When an In atom (bonded to 5 O; 3.75 Å from the defect) at an O vacancy holding one H (charge +1; as H on metal; the missing O was bonded to 4 In and 1 Zn; nearest metals Zn at 2.1 Å, In at 2.3 Å, In at 2.3 Å, In at 2.5 Å and In at 2.7 Å) in a-InZnO (In:Zn = 2:1) is calculated with LAK on r2SCAN geometries (remark: such values missed their lab check, which had only other elements; a learned potential made the glass), the ¹¹⁵In quadrupole coupling C_Q (eQV_zz/h) is -213 MHz.